Relaxed structures from a DFT study of Ni on Si's site at the 90° Shockley partial in Si (Fd-3m)

They can include metastable forms and reference structures, such as a clean host or a free molecule. Learned potentials proposed many of the starting structures, and made any amorphous part.

The defect in the dipole's cell (NiSi575, charge -2), relaxed in r2SCAN:
576
Lattice="18.8433 -18.9121 -0.0004 21.0148 18.9121 -0.0003 0 0 15.3992" pbc="T T T"
Si 16.441 -12.997 0.042
Si 23.078 -12.996 0.043
Si 18.658 -12.21 0.036
Si 25.251 -12.162 0.036
Si 11.929 -9.85 0.03
Si 7.473 -6.653 0.05
Si 9.705 -5.785 0.045
Si 30.709 5.801 0.049
Si 32.943 6.663 0.045
Si 26.257 9.055 0
Si 28.496 9.86 0.031
Si 15.137 12.206 0
Si 21.745 12.212 0.033
Si 17.318 13.017 0.027
Si 23.962 12.998 0.045
Si 20.998 -16.154 0.098
Si 16.529 -15.36 0.083
Si 9.695 -3.369 0.066
Si 31.763 -2.841 0.09
Si 5.058 -2.748 0.105
Si 37.86 -0.395 0.149
Si 35.327 2.75 0.088
Si 8.649 2.896 0.126
Si 30.717 3.395 0.072
Si 4.333 3.564 0.099
Si 17.199 15.372 0.067
Si 23.86 15.358 0.086
Si 19.383 16.166 0.081
Si 2.468 0.4 0.186
Si 35.56 0.381 0.169
Si 4.729 -0.393 0.257
Si 31.296 -0.561 0.521
Si 9.093 0.618 0.531
Si 11.366 0.628 1.421
Si 29.057 -0.62 1.482
Si 15.759 -0.395 1.689
Si 24.686 0.399 1.713
Si 26.366 -5.931 1.847
Si 26.431 -3.594 1.813
Si 13.153 -3.471 1.821
Si 19.905 -3.542 1.829
Si 28.642 -2.905 1.795
Si 15.456 -2.74 1.817
Si 22.141 -2.738 1.821
Si 22.427 -0.388 1.765
Si 18.026 0.394 1.752
Si 18.298 2.744 1.813
Si 24.982 2.746 1.83
Si 11.78 2.911 1.782
Si 20.535 3.547 1.826
Si 27.281 3.482 1.837
Si 13.996 3.596 1.8
Si 14.055 5.936 1.839
Si 15.291 -9.84 1.926
Si 21.942 -9.849 1.916
Si 28.519 -9.799 1.865
Si 17.522 -9.056 1.916
Si 24.138 -9.043 1.907
Si 30.735 -6.792 1.865
Si 17.56 -6.693 1.874
Si 24.162 -6.7 1.867
Si 32.906 -5.962 1.95
Si 13.086 -5.852 1.877
Si 19.792 -5.902 1.867
Si 20.637 5.907 1.864
Si 27.341 5.862 1.888
Si 16.259 6.713 1.857
Si 22.871 6.696 1.875
Si 9.685 6.797 1.859
Si 16.272 9.061 1.89
Si 22.898 9.061 1.914
Si 11.904 9.806 1.867
Si 25.13 9.847 1.929
Si 18.471 9.86 1.908
Si 18.424 12.216 1.945
Si 17.676 -16.146 2.013
Si 19.876 -15.356 2.013
Si 13.084 -13.018 1.976
Si 19.777 -12.999 1.967
Si 15.311 -12.211 1.964
Si 21.975 -12.204 1.961
Si 10.814 -9.023 1.957
Si 10.828 -6.619 1.958
Si 6.314 -5.884 1.979
Si 32.834 -3.627 2.004
Si 6.239 -3.512 2.016
Si 34.969 -2.751 2.021
Si 8.463 -2.648 2.027
Si 31.949 2.663 2.028
Si 5.435 2.767 2.034
Si 34.17 3.521 2.011
Si 7.566 3.658 2.039
Si 7.506 5.989 1.967
Si 29.596 6.637 1.962
Si 29.608 9.04 1.961
Si 25.102 12.218 1.964
Si 20.625 13.006 1.96
Si 20.511 15.364 2
Si 22.713 16.152 2.014
Si 1.374 -0.402 2.09
Si 38.964 0.401 2.07
Si 34.592 -0.403 2.182
Si 5.802 0.421 2.204
Si 8.084 -0.311 2.389
Si 32.315 0.326 2.39
Si 12.385 -0.303 3.418
Si 28.052 0.307 3.466
Si 25.761 -0.397 3.617
Si 14.684 0.405 3.592
Si 29.645 -3.744 3.743
Si 16.557 -3.538 3.75
Si 25.429 -2.743 3.73
Si 12.029 -2.644 3.739
Si 19.097 -0.399 3.69
Si 21.354 0.406 3.697
Si 15.006 2.75 3.717
Si 17.23 3.541 3.741
Si 10.775 3.757 3.733
Si 18.636 -9.843 3.846
Si 25.224 -9.827 3.836
Si 20.85 -9.05 3.837
Si 27.421 -9.051 3.792
Si 14.167 -9.048 3.848
Si 14.199 -6.667 3.807
Si 20.885 -6.691 3.797
Si 27.424 -6.731 3.776
Si 29.643 -6.05 3.777
Si 16.453 -5.902 3.794
Si 23.1 -5.888 3.788
Si 23.207 -3.531 3.75
Si 18.819 -2.751 3.75
Si 28.402 2.654 3.756
Si 21.619 2.759 3.753
Si 23.881 3.545 3.76
Si 17.326 5.9 3.779
Si 23.976 5.909 3.8
Si 10.78 6.062 3.772
Si 13.001 6.738 3.772
Si 19.544 6.699 3.793
Si 26.23 6.677 3.816
Si 13.001 9.058 3.792
Si 19.567 9.059 3.829
Si 15.196 9.842 3.826
Si 21.784 9.85 3.843
Si 20.998 -16.154 3.945
Si 16.546 -15.351 3.935
Si 16.45 -12.991 3.894
Si 23.078 -12.995 3.892
Si 18.665 -12.204 3.887
Si 25.252 -12.161 3.885
Si 11.928 -9.849 3.881
Si 7.471 -6.65 3.9
Si 9.705 -5.785 3.895
Si 9.695 -3.369 3.916
Si 35.349 2.759 3.949
Si 30.731 3.383 3.923
Si 4.332 3.565 3.947
Si 30.715 5.799 3.898
Si 32.947 6.665 3.899
Si 26.255 9.059 3.852
Si 28.493 9.865 3.884
Si 15.16 12.177 3.868
Si 21.744 12.212 3.88
Si 17.334 13.005 3.882
Si 23.961 12.999 3.893
Si 17.23 15.358 3.934
Si 23.858 15.359 3.933
Si 19.407 16.162 3.94
Si 31.773 -2.879 3.961
Si 5.056 -2.747 3.952
Si 37.933 -0.391 4.025
Si 2.461 0.399 4.022
Si 8.648 2.895 3.976
Si 4.723 -0.392 4.098
Si 35.677 0.402 4.078
Si 31.333 -0.604 4.391
Si 9.091 0.617 4.381
Si 29.076 -0.616 5.319
Si 11.364 0.627 5.271
Si 15.761 -0.395 5.545
Si 22.436 -0.387 5.618
Si 18.029 0.395 5.613
Si 24.701 0.4 5.572
Si 11.78 2.909 5.632
Si 28.519 -9.799 5.715
Si 30.735 -6.785 5.713
Si 17.561 -6.691 5.725
Si 24.166 -6.694 5.718
Si 13.087 -5.852 5.728
Si 19.794 -5.9 5.718
Si 26.371 -5.924 5.697
Si 26.438 -3.586 5.663
Si 13.154 -3.471 5.673
Si 19.907 -3.54 5.679
Si 28.653 -2.9 5.651
Si 15.457 -2.74 5.67
Si 22.143 -2.736 5.673
Si 18.296 2.747 5.667
Si 24.988 2.748 5.68
Si 20.535 3.547 5.684
Si 27.288 3.479 5.692
Si 13.996 3.595 5.651
Si 14.055 5.933 5.692
Si 20.636 5.908 5.717
Si 27.344 5.861 5.737
Si 16.261 6.705 5.71
Si 22.87 6.697 5.731
Si 9.685 6.797 5.708
Si 16.278 9.05 5.748
Si 11.902 9.811 5.714
Si 13.088 -13.018 5.83
Si 19.783 -12.995 5.818
Si 15.314 -12.21 5.815
Si 21.98 -12.2 5.811
Si 15.293 -9.839 5.777
Si 21.946 -9.845 5.767
Si 17.524 -9.055 5.766
Si 10.814 -9.023 5.808
Si 24.141 -9.038 5.757
Si 10.828 -6.618 5.809
Si 32.915 -5.979 5.803
Si 6.312 -5.881 5.829
Si 7.505 5.989 5.816
Si 29.601 6.632 5.814
Si 29.609 9.037 5.808
Si 22.896 9.062 5.767
Si 25.129 9.848 5.781
Si 18.476 9.854 5.761
Si 18.433 12.209 5.802
Si 25.099 12.22 5.815
Si 20.632 13.002 5.813
Si 17.689 -16.142 5.868
Si 19.886 -15.351 5.864
Si 32.852 -3.649 5.872
Si 6.236 -3.51 5.866
Si 34.983 -2.759 5.871
Si 8.461 -2.647 5.876
Si 1.407 -0.4 5.949
Si 39.018 0.41 5.94
Si 31.958 2.655 5.883
Si 5.433 2.767 5.883
Si 34.176 3.522 5.866
Si 7.564 3.657 5.888
Si 20.523 15.359 5.859
Si 22.721 16.151 5.868
Si 34.625 -0.408 6.031
Si 5.792 0.419 6.052
Si 8.077 -0.31 6.237
Si 32.349 0.317 6.246
Si 12.381 -0.304 7.268
Si 28.095 0.308 7.333
Si 14.678 0.405 7.442
Si 19.116 -0.399 7.547
Si 25.796 -0.398 7.47
Si 27.421 -9.048 7.642
Si 20.888 -6.69 7.647
Si 27.428 -6.728 7.625
Si 29.645 -6.043 7.628
Si 16.456 -5.9 7.645
Si 23.102 -5.886 7.639
Si 29.661 -3.736 7.6
Si 16.562 -3.537 7.601
Si 23.212 -3.529 7.6
Si 18.826 -2.749 7.603
Si 25.434 -2.739 7.582
Si 12.027 -2.645 7.589
Si 21.384 0.402 7.563
Si 15.005 2.749 7.569
Si 28.42 2.657 7.607
Si 21.628 2.757 7.606
Si 17.228 3.541 7.595
Si 23.893 3.538 7.617
Si 10.774 3.757 7.583
Si 17.326 5.899 7.634
Si 10.779 6.062 7.622
Si 12.998 6.742 7.62
Si 19.542 6.699 7.646
Si 12.998 9.063 7.643
Si 16.453 -12.989 7.745
Si 23.079 -12.994 7.743
Si 18.667 -12.203 7.737
Si 25.252 -12.16 7.735
Si 11.93 -9.85 7.731
Si 18.638 -9.842 7.696
Si 25.225 -9.826 7.687
Si 14.168 -9.047 7.698
Si 20.852 -9.049 7.687
Si 14.201 -6.666 7.657
Si 7.471 -6.65 7.748
Si 9.704 -5.784 7.745
Si 30.72 5.791 7.748
Si 23.981 5.904 7.653
Si 26.235 6.671 7.669
Si 19.568 9.059 7.684
Si 26.256 9.054 7.702
Si 15.196 9.839 7.678
Si 21.784 9.851 7.696
Si 28.493 9.865 7.73
Si 15.159 12.172 7.729
Si 21.746 12.212 7.736
Si 17.334 13.002 7.733
Si 23.962 12.999 7.746
Si 20.999 -16.153 7.799
Si 16.549 -15.349 7.786
Si 9.694 -3.368 7.765
Si 31.795 -2.886 7.817
Si 5.058 -2.747 7.806
Si 35.355 2.757 7.802
Si 8.646 2.896 7.825
Si 30.748 3.378 7.786
Si 4.334 3.565 7.799
Si 32.95 6.663 7.753
Si 17.228 15.352 7.792
Si 23.861 15.36 7.788
Si 19.406 16.16 7.79
Si 37.95 -0.392 7.867
Si 2.468 0.401 7.889
Si 35.705 0.403 7.925
Si 4.728 -0.391 7.957
Si 9.088 0.617 8.23
Si 31.418 -0.602 8.266
Si 11.362 0.627 9.121
Si 29.165 -0.628 9.168
Si 15.758 -0.395 9.391
Si 26.37 -5.925 9.545
Si 26.445 -3.588 9.508
Si 13.154 -3.471 9.522
Si 19.918 -3.537 9.531
Si 28.654 -2.896 9.506
Si 15.456 -2.739 9.518
Si 22.158 -2.734 9.528
Si 22.486 -0.389 9.484
Si 18.024 0.396 9.457
Si 24.778 0.386 9.455
Si 18.298 2.746 9.516
Si 25.009 2.741 9.536
Si 11.778 2.909 9.482
Si 20.536 3.548 9.532
Si 13.994 3.596 9.5
Si 14.054 5.935 9.541
Si 15.297 -9.835 9.627
Si 21.944 -9.848 9.617
Si 28.518 -9.798 9.565
Si 17.527 -9.051 9.616
Si 24.14 -9.04 9.607
Si 30.731 -6.778 9.569
Si 17.566 -6.688 9.575
Si 24.168 -6.697 9.568
Si 13.087 -5.851 9.577
Si 19.799 -5.897 9.568
Si 27.308 3.469 9.552
Si 20.637 5.909 9.567
Si 27.354 5.855 9.588
Si 16.259 6.709 9.563
Si 22.871 6.697 9.58
Si 9.684 6.799 9.558
Si 16.275 9.054 9.603
Si 22.898 9.062 9.617
Si 11.899 9.818 9.565
Si 25.13 9.847 9.631
Si 18.473 9.857 9.613
Si 17.682 -16.146 9.721
Si 19.88 -15.354 9.716
Si 13.095 -13.021 9.68
Si 19.779 -12.997 9.669
Si 15.316 -12.206 9.663
Si 21.977 -12.202 9.662
Si 10.815 -9.02 9.656
Si 10.829 -6.616 9.657
Si 32.909 -5.965 9.655
Si 6.314 -5.884 9.68
Si 6.239 -3.512 9.718
Si 34.958 -2.761 9.714
Si 8.462 -2.647 9.727
Si 31.983 2.601 9.726
Si 5.434 2.767 9.735
Si 34.17 3.519 9.713
Si 7.564 3.658 9.738
Si 7.505 5.99 9.666
Si 29.603 6.642 9.655
Si 29.61 9.041 9.654
Si 18.428 12.211 9.657
Si 25.102 12.219 9.666
Si 20.627 13.005 9.666
Si 20.518 15.362 9.712
Si 22.718 16.152 9.721
Si 32.815 -3.64 9.764
Si 1.391 -0.4 9.808
Si 38.992 0.404 9.806
Si 34.634 -0.405 9.852
Si 5.798 0.421 9.907
Si 8.081 -0.31 10.09
Si 32.38 0.247 10.201
Si 12.381 -0.303 11.117
Si 28.307 0.283 11.236
Si 25.927 -0.422 11.343
Si 14.678 0.406 11.29
Si 16.561 -3.537 11.449
Si 18.824 -2.75 11.449
Si 25.457 -2.748 11.438
Si 12.027 -2.644 11.438
Si 19.107 -0.4 11.386
Si 21.37 0.404 11.392
Si 15.004 2.75 11.417
Si 17.227 3.541 11.443
Si 10.774 3.758 11.433
Si 18.635 -9.846 11.546
Si 25.222 -9.831 11.536
Si 20.85 -9.052 11.537
Si 14.171 -9.043 11.547
Si 27.415 -9.048 11.49
Si 14.202 -6.664 11.506
Si 20.89 -6.692 11.497
Si 27.423 -6.73 11.473
Si 29.631 -6.025 11.476
Si 16.456 -5.899 11.494
Si 23.105 -5.889 11.489
Si 29.673 -3.718 11.452
Si 23.228 -3.532 11.452
Si 28.458 2.646 11.463
Si 21.629 2.756 11.451
Si 23.894 3.54 11.46
Si 17.326 5.899 11.483
Si 23.982 5.905 11.499
Si 10.779 6.063 11.471
Si 12.998 6.743 11.47
Si 19.542 6.7 11.495
Si 26.237 6.672 11.514
Si 12.997 9.063 11.489
Si 19.567 9.06 11.534
Si 15.19 9.848 11.533
Si 21.784 9.851 11.545
Si 20.997 -16.155 11.649
Si 16.535 -15.358 11.637
Si 16.445 -12.996 11.595
Si 23.077 -12.997 11.593
Si 18.66 -12.207 11.588
Si 25.249 -12.163 11.585
Si 11.934 -9.843 11.579
Si 7.473 -6.653 11.599
Si 9.705 -5.785 11.595
Si 9.695 -3.369 11.615
Si 31.708 -2.646 11.581
Si 35.339 2.745 11.649
Si 30.761 3.409 11.598
Si 4.331 3.563 11.649
Si 30.73 5.811 11.581
Si 32.952 6.677 11.592
Si 26.258 9.055 11.551
Si 28.496 9.861 11.581
Si 15.147 12.184 11.579
Si 21.745 12.212 11.585
Si 17.324 13.011 11.584
Si 23.962 12.999 11.596
Si 17.212 15.363 11.633
Si 23.859 15.359 11.638
Si 19.394 16.163 11.643
Si 5.058 -2.748 11.656
Si 37.908 -0.393 11.74
Si 2.466 0.399 11.739
Si 8.647 2.896 11.676
Si 4.727 -0.392 11.807
Si 35.638 0.384 11.795
Ni 31.119 -0.503 11.939
Si 9.09 0.618 12.081
Si 11.364 0.628 12.971
Si 29.259 -0.648 13.183
Si 15.759 -0.395 13.239
Si 24.743 0.386 13.243
Si 22.464 -0.39 13.302
Si 18.024 0.395 13.302
Si 11.779 2.91 13.331
Si 13.995 3.597 13.35
Si 28.516 -9.796 13.412
Si 30.724 -6.78 13.402
Si 17.563 -6.692 13.423
Si 24.163 -6.706 13.418
Si 13.087 -5.851 13.426
Si 19.796 -5.901 13.416
Si 26.364 -5.937 13.397
Si 26.443 -3.607 13.374
Si 13.154 -3.471 13.371
Si 19.914 -3.541 13.376
Si 28.643 -2.907 13.366
Si 15.457 -2.739 13.367
Si 22.152 -2.737 13.367
Si 18.297 2.745 13.363
Si 25.006 2.738 13.373
Si 20.536 3.548 13.377
Si 27.305 3.474 13.381
Si 14.054 5.936 13.39
Si 20.637 5.908 13.415
Si 27.352 5.856 13.434
Si 16.259 6.709 13.412
Si 22.872 6.698 13.426
Si 9.683 6.8 13.408
Si 11.898 9.816 13.411
Si 13.079 -13.025 13.521
Si 19.777 -13 13.518
Si 15.305 -12.214 13.512
Si 21.975 -12.205 13.511
Si 21.941 -9.852 13.466
Si 15.291 -9.841 13.476
Si 17.522 -9.056 13.465
Si 10.816 -9.021 13.505
Si 24.135 -9.047 13.457
Si 10.829 -6.617 13.508
Si 6.315 -5.884 13.529
Si 32.877 -5.911 13.481
Si 32.769 -3.562 13.482
Si 34.928 -2.741 13.549
Si 7.505 5.99 13.516
Si 29.606 6.633 13.501
Si 29.612 9.036 13.506
Si 16.274 9.055 13.45
Si 22.899 9.062 13.465
Si 25.131 9.847 13.479
Si 18.471 9.86 13.462
Si 18.426 12.215 13.502
Si 25.102 12.218 13.514
Si 20.626 13.005 13.514
Si 17.679 -16.147 13.568
Si 19.877 -15.355 13.565
Si 6.239 -3.512 13.567
Si 8.463 -2.648 13.577
Si 31.916 2.663 13.572
Si 5.434 2.767 13.585
Si 34.149 3.511 13.556
Si 7.564 3.658 13.588
Si 20.514 15.361 13.557
Si 22.715 16.151 13.57
Si 1.39 -0.402 13.658
Si 34.408 -0.419 13.665
Si 38.991 0.405 13.65
Si 32.007 0.302 13.769
Si 5.799 0.42 13.756
Si 8.082 -0.31 13.94
Si 12.382 -0.303 14.966
Si 28.046 0.301 15.019
Si 14.679 0.406 15.139
Si 19.107 -0.4 15.231
Si 25.764 -0.411 15.174
Si 21.37 0.404 15.231
Si 27.42 -9.051 15.343
Si 20.883 -6.696 15.346
Si 27.426 -6.732 15.326
Si 29.646 -6.058 15.332
Si 16.455 -5.901 15.343
Si 23.096 -5.894 15.336
Si 29.651 -3.757 15.298
Si 16.56 -3.538 15.297
Si 23.205 -3.537 15.3
Si 18.824 -2.751 15.296
Si 25.424 -2.752 15.279
Si 12.028 -2.645 15.288
Si 15.005 2.75 15.266
Si 28.403 2.651 15.313
Si 21.627 2.757 15.297
Si 17.228 3.54 15.291
Si 23.891 3.539 15.3
Si 10.775 3.759 15.282
Si 17.326 5.898 15.331
Si 23.981 5.905 15.345
Si 10.78 6.064 15.32
Si 12.999 6.744 15.319
Si 19.543 6.7 15.343
Si 12.997 9.065 15.337
Si 18.632 -9.848 15.395
Si 25.223 -9.829 15.386
Si 20.847 -9.055 15.386
Si 14.167 -9.048 15.396
Si 14.2 -6.667 15.356
Si 26.235 6.673 15.36
Si 19.568 9.06 15.38
Si 15.185 9.863 15.37
Si 21.784 9.851 15.394
